an optimally tuned hybrid (PBE-based) run on CuMg2GaSe4 (space group I-42m) finished: tuned short-range exact-exchange admixture = 28.1 %, second central moment of the Wannier function used in the tuning procedure = 0.70 Å²
phonons at Γ and the response to a field (r2SCAN+rVV10) run on spinel MgIn2S4 finished: static dielectric constant used in AMSET = 11.2, effective polar optical phonon energy = 41 meV